First-principles data

| Formula | Symmetry | System | Theory | Mean nearest-neighbour (NN) spacing [Å] | d_min(Ta–first shell) [Å] | Longest Ta–X distance (X = first-shell neighbor) [Å] |
|---|---|---|---|---|---|---|
| AgTaO3 | R-3c, no. 167 | ε = +1.5% along [0001], all other strain components zero | PBEsol | 2.075 | 2.000 | 2.000 |